Compound & Space group & Functional & Remark & Energy of mixing from Mg3Y3Au2Ag and Cd3Y3Au2Ag in the P-62m structure [meV/atom] \\
\hline
AgAu$_{2}$CdMg$_{2}$Y$_{3}$ & No. 38 & DFT (LDA) & doubtful: it includes the strain energy of another functional's geometry & -11.47 \\
AgAu$_{2}$Cd$_{2}$MgY$_{3}$ & No. 38 & SCAN & doubtful: it includes the strain energy of another functional's geometry & -12.05 \\